Computed values

- W (Im3̄m), [11̄0] step on the (110) surface, W atom coordinated by 7 atoms within 3.28 Å, non-reconstructed (5 5 2̄) vicinal with single-height steps separating terraces of width 7.9 Å: GGA-PBEsol outward relaxation perpendicular to the vicinal surface relative to the bulk-terminated position -0.22 angstrom, average change from bulk in the lengths of bonds to neighboring atoms -4.0 %, centre of the occupied d band (εd − EF) -2.14 eV
- 3C-SiC (F-43m), Cu on Si's site: HSE (remark: less sure for a partly filled d or f shell; a charge may not be stable; this method missed its lab check) trap level Et − Ev (2-/-) 1.95 eV, trap depth Ec − Et (2-/-) 0.28 eV
- clean TiN(100), MoF6 adsorbed on a full inhibitor layer of aniline (bound by aniline → C6H6N* + ½ H2; 4.5 per nm²), 1.78 nm² supercell, gas pressure 10 Pa: transition-state theory on rev-vdW-DF2//r2SCAN+rVV10 (remark: not checked against measurements; it binds more strongly between the inhibitors; the adsorbed precursor is ionized, so this holds only at about one per cell; with estimated vibrations) log10 of the equilibrium site occupancy (fraction of sites) by the intact molecule at 400 °C, neglecting reactions -5.5
- NH₂ adsorbate layer on the mixed Mo–Si termination of tetragonal MoSi₂(110), simulation cell of 1.25 nm² in the surface plane: r2SCAN+rVV10//rev-vdW-DF2 (remark: not checked against measurements) mean energy of formation per adsorbate from NH₃(g) and H₂(g) at 0.8 per nm² -0.91 eV, mean energy of formation per adsorbate from NH₃(g) and H₂(g) at 3.2 per nm² -0.77 eV, mean energy of formation per adsorbate from NH₃(g) and H₂(g) at 5.6 per nm² -0.60 eV, mean energy of formation per adsorbate from NH₃(g) and H₂(g) at 7.2 per nm² -0.59 eV, mean energy of formation per adsorbate from NH₃(g) and H₂(g) at 8.8 per nm² -0.55 eV
- adsorbed BH₂ on Ru(0001): optB88-vdW//rev-vdW-DF2 (remark: the same calculation in rev-vdW-DF2 missed its lab check) E_f (vs. BH₃(g), H₂(g)) -2.09 eV
- In-Ga-Zn oxide (amorphous, 1:3:2 metal atomic ratio), O atom (bonded to 1 In, 1 Ga and 1 Zn; 3.81 Å from the defect) at interstitial H (charge -1; as a hydroxyl; nearest metals Ga at 2.4 Å, In at 2.7 Å, In at 2.8 Å, Ga at 3.1 Å and Zn at 3.4 Å): r²SCAN (remark: not checked against measurements; a learned potential made the glass; metals trap two of the electrons, and in HSE06 such forms are almost never as stable as charge +1; without the cell's charged background, about 0.2 eV higher per unit of positive charge; with the core hole its sign may differ) O 1s binding energy shift in the initial-state approximation, relative to the O mean in the pristine film -0.35 eV, initial-state ΔBE(O 1s) vs. the same atom without the defect 0.10 eV
- methylated amorphous SiO₂ with 2.8 × 10¹⁴ Si-CH₃/cm² and 1.4 × 10¹⁴ OH/cm² (SiOCH model), reaction O-H* + Hf(NO3)4 → O-Hf(NO3)3* + HNO3, 1.45 nm² supercell, gas pressure 10 Pa: transition-state theory on ωB97M-V//r2SCAN+rVV10 (remark: r2SCAN+rVV10 missed its lab check on sticking probabilities; one patch of a glass that a learned potential made; the saddle covers only an earlier part of the step; the slab may have a lower form) Arrhenius activation energy for reaction from the adsorbed state (250 °C) 0.43 eV, decadic logarithm of the rate coefficient in s⁻¹ for reaction out of the adsorbed state at 250 °C 8.4, log10 of the probability of reaction per gas-surface collision at 250 °C -1.2
- bare W(110) vs. amorphous Si₃N₄ (4.3 nm⁻² NH₂, 4.3 nm⁻² NH), initial uptake of MoCl5 after the inhibitor CF3COOH (100 Pa; a layer with a one-molecule gap in each cell wherever it stays), gas-phase precursor at a pressure of 10 Pa: transition-state theory on r2SCAN+rVV10 (no better than guessing on published processes) (remark: this method missed its lab check on sticking probabilities; first steps on ideal surfaces, not a film's selectivity; one patch of a glass that a learned potential made; the slab has a lower form; this approach missed its lab check on selectivity; uptake on Si3N4 is rough; uptake on W(110) is rough) log10 of the uptake rate ratio of W(110) to Si₃N₄ at 250 °C 6.7, log10 of the uptake rate ratio of W(110) to Si₃N₄ at 400 °C 6.3
- CoSi (P2₁3), self-supporting film (orientation (100), thickness 1.1 nm), film of 20 atomic layers, two mixed Co/Si surfaces cut 0.87 Å above the underlying Co/Si layer, top surface covered with an ordered oxygen adlayer of 5.2 atoms nm⁻²: r²SCAN (remark: magnetic here, unlike the bulk, perhaps spuriously) O height above the topmost atom of the film 1.01 angstrom, closest contact distance from adsorbed oxygen to any silicon atom 1.72 angstrom, closest contact distance from adsorbed oxygen to any cobalt atom 1.97 angstrom
- zinc blende BP: RPBE//rev-vdW-DF2 (remark: not checked against measurements) formation enthalpy (from α-boron and black phosphorus) -0.4 eV atom⁻¹
- amorphous In2O3, In atom (with a share of the trapped electrons; neighbours O at 2.09, 2.14, 2.14 and 2.47 Å; nearest metal In at 3.04 Å; 4.18 Å from the defect) at interstitial H (charge -1; as a hydroxyl; nearest metals In at 2.3 Å, In at 2.6 Å, In at 2.7 Å, In at 2.8 Å and In at 3.0 Å): r2SCAN ΔSCF (remark: not checked against measurements; a learned potential made the glass; it may ionize in a larger cell; metals trap two of the electrons, and in HSE06 such forms are almost never as stable as charge +1; includes a lasting rearrangement of the glass; without the cell's charged background, about 0.2 eV higher per unit of positive charge) In 3d binding energy relative to the average for indium in the defect-free film -0.41 eV
- wurtzite AlN (P63mc), Co on Al's site, in the growth that favours it most, with chemical potentials relative to the elements of 0 eV for Co and -2.23 eV for Al: r2SCAN with HSE06 band edges (remark: an unsure finite-size correction; not checked against measurements) formation energy E_f of the defect with charge -3 for a Fermi level at the top of the valence band 16.90 eV
- gas-phase reaction SnF4(NH2Me) → SnF4 + MeNH2: PBE0-D3(BJ) (remark: not checked against measurements) reaction enthalpy for bond cleavage at 298 K 128.8 kJ mol⁻¹, entropy change of the reaction at 298 K and 1 bar 149 J/(mol K)
- elementary step CH₃CH₂C* + * → CH₃CHC* + H* on Mo(110): harmonic transition-state theory on r2SCAN+rVV10//rev-vdW-DF2 (remark: the same calculation in rev-vdW-DF2 missed its lab check on barriers) log10 k_fwd (s⁻¹) at 200 °C 9.3, log10 k_fwd (s⁻¹) at 300 °C 9.9, log10 k_fwd (s⁻¹) at 400 °C 10.3, log10 of the reverse rate coefficient in s⁻¹ per surface site at 300 °C, for unit coverages of the reacting species 7.2
- isolated neutral As–I atom pair, state: lowest found, energy reference: free atoms: scalar-relativistic ωB97M-V (remark: not checked against measurements) interatomic potential at 1.3 Å 60.54 eV, interatomic potential at 1.4 Å 40.55 eV, interatomic potential at 1.5 Å 26.67 eV, interatomic potential at 1.6 Å 17.02 eV, interatomic potential at 1.8 Å 5.755 eV, interatomic potential at 2 Å 0.605 eV
- isolated neutral Al–Se atom pair, state: lowest found, energy reference: free atoms: scalar-relativistic MP2 (remark: not checked against measurements) interatomic potential at 0.5 Å 900.7 eV, interatomic potential at 0.7 Å 299.7 eV, interatomic potential at 0.8 Å 180.0 eV, interatomic potential at 0.9 Å 113.6 eV, interatomic potential at 1 Å 74.58 eV, interatomic potential at 1.1 Å 49.87 eV
- TiCl(OH)₃(g) dissociating to TiCl(OH)₂(g) and OH(g): PBE0-D3(BJ)//ωB97X-D3(BJ) (remark: not checked against measurements) dissociation energy at 0 K 4.33 eV
- β-Ga₂O₃, substitutional N on the O site (N_O), charge -1, at a 4-fold site of O, Cs symmetry, local vibrational mode: the only one, mainly a stretch of Ga-N: RPBE at r2SCAN's lattice (remark: its lab check passed, but had no case like this; may lie within the host's longitudinal optical band) ν_harm 834 1/cm
- CoSi₂ (Fm3̄m), Moᵢ diffusion: r²SCAN (remark: not checked against measurements) 3D migration barrier 2.86 eV, transition-state solution energy of Mo, highest saddle, vs. elemental bulk Mo 3.19 eV
- CO adsorbed on amorphous Al2O3 with 7.2 OH per nm², coverage 0.90 per nm², intact: RPA+rSE@PBEsol//r2SCAN+rVV10 (remark: not checked against measurements; probably bound too strongly, as single excitations are large; one small patch, and a learned potential made the glass; the surface is metastable, as it has a lower form) energy of adsorption, negative when adsorption is favorable -0.37 eV
- gaseous TaF5(thf), name: pentafluoro(tetrahydrofuran)tantalum: B2GP-PLYP-D3(BJ)//ωB97X-D3(BJ) (remark: not checked against measurements) vertical IP 11.50 eV, adiabatic ionisation potential (AIP) for forming the cation as weakly bound fragments 10.38 eV, adiabatic EA 0.27 eV, vertical photodetachment energy of the anion 1.17 eV
- InGaZnO₄ (R3m) containing 3.1×10²¹ cm⁻³ of Sc_In defects (25% of In sites), Ga and Zn on separate crystal planes, periodically arranged neutral dopants, cell fixed to the undoped r2SCAN one, spin-orbit interaction omitted: TASK on r2SCAN geometries (remark: not checked against measurements) conduction band velocity renormalization v/v_undoped at the nominal Fermi level for one electron per dopant (corrected for Brillouin-zone folding) 0.94, conduction-band unfolding weight at the nominal Fermi energy for one electron per impurity 91 %, Sc-projected weight of the conduction band at the EF expected for one electron per dopant 4.1 %, replaced-atom character of the undoped conduction band at the energy corresponding to a filling of one electron per dopant 5.8 %
- In-Ga-Zn oxide (amorphous, 3:1:2 metal atomic ratio), O atom (bonded to 3 In and 1 Zn; 3.57 Å from the defect) at interstitial H (charge -1; as a hydroxyl; nearest metals Zn at 2.2 Å, In at 2.4 Å, In at 2.6 Å, In at 2.7 Å and Ga at 3.0 Å): HSE06 on r2SCAN geometries (remark: such values missed their lab check; a learned potential made the glass; metals trap two of the electrons, and in HSE06 such forms are almost never as stable as charge +1) ¹⁷O C_Q 2.52 MHz
- gas-phase dissociative ionization e⁻ + ZnEt(OEt) → Zn(OEt) + C2H5⁺ + 2 e⁻: B2GP-PLYP-D3(BJ)//ωB97X-D3(BJ) (remark: not checked against measurements) thermochemical threshold Eth(0 K) 10.98 eV
- bare Co(0001) slab, Ga atom (in C4H10Ga; bonded to 2 C, and to 3 Co of the surface) of reacted GaEt3 (split into C4H10Ga (on Co) and C2H5 (on Co)), θ = 1.19 nm⁻²: PBEsol ΔSCF on r2SCAN+rVV10 geometries (remark: not checked against measurements; other products may be lower) core-level Ga 2p3/2 binding-energy shift (relative to Ga bonded to 3 C in gaseous GaEt3, after adding the adsorbate-free surface's work function) -1.60 eV
- gas-phase dissociation HfCl3(SMe) → HfCl2(SMe) + Cl: CCSD(T)//ωB97X-D3(BJ) (remark: not checked against measurements) dissociation energy at 0 K 5.29 eV
- a-InGaZnO₄ (low density, 5.24 g/cc), O atom (bonded to 2 Ga and 1 Zn; 3.71 Å from the defect) at an O vacancy holding one H (charge +1; as H on metal; the missing O was bonded to 1 In, 2 Ga and 1 Zn; nearest metals Ga at 2.0 Å, Ga at 2.0 Å, Zn at 2.1 Å, In at 2.4 Å and Zn at 3.7 Å): LAK on r2SCAN geometries (remark: such values missed their lab check; a learned potential made the glass; the structure isn't a minimum in HSE06) ¹⁷O C_Q 3.77 MHz
- monoclinic ZrO2 (P21/c), interstitial H, charge 0, spin 1/2, about C1 symmetry: PBEsol on HSE06 geometries (remark: this charge is never the stable one) total spin-up minus spin-down population of the H atoms 0.01 electrons, total spin-up minus spin-down population of the O atoms 0.31 electrons, total spin-up minus spin-down population of the Zr atoms 0.68 electrons
- gaseous RhI2: ωB97M(2)//PBE0-D3(BJ) (remark: a ground state's spin is unsure) energy of the doublet relative to the quartet 3.9 kJ/mol
- polar orthorhombic (Pca21) HfO₂ with Ba on 3.12% of the cation sites and compensating vacancies on 1.56% of the O sites, (111)-oriented film at -2% epitaxial strain, biaxial, one Hf₃₁BaO₆₃ special quasirandom structure, uniform switching through the Pbcm phase, oxygen ions passing through the cation planes: DFT-LDA (remark: not checked against measurements) ferroelectric switching barrier 134.9 meV per formula unit, end-point energy difference of the switching path (final minus initial) at fixed dopant arrangement -5.9 meV per formula unit, Ps along c (ΔP/2) 62.2 μC cm⁻²
- MoCl₅/RuO₂(110), clean surface, adsorbed without dissociation, 0.85/nm²: r2SCAN+rVV10 (remark: the slab's magnetism is unchecked; the slab's magnetism is probably much exaggerated; at best metastable, as a reacted form is lower in r2SCAN+rVV10) substrate deformation energy E_def,sub 0.20 eV, adsorbate distortion energy 0.33 eV, interaction energy between the distorted adsorbate and distorted surface -2.87 eV, nonlocal correlation contribution to the adsorption energy (dispersion) -0.57 eV, change in vibrational zero-point energy (ZPE) due to adsorption 0.02 eV, highest harmonic vibrational frequency of the adsorbate 436 1/cm
- adsorbed CH₃CH₂CH₂CH₂ on Rh(111): RPBE//rev-vdW-DF2 (remark: the same calculation in rev-vdW-DF2 missed its lab check) E_f (vs. CH₄(g), H₂(g)) 3.51 eV